We ran HSE06 ΔSCF on r²SCAN+rVV10 geometries on a Cl atom (bonded to B; one of 3 alike) of intact adsorbed BCl3 on OH/H-terminated Si(100)-(2×1) (one of each per dimer, all OH on the same side of the dimer row) (at a coverage of 0.85/nm²) (remark: its lab check passed, but had no case like this; at best metastable, as a reacted form is lower) and found that its core-level Cl 2p3/2 binding energy (from the vacuum level of the adsorbate-free surface, calibrated to one measured line) is 203.53 eV.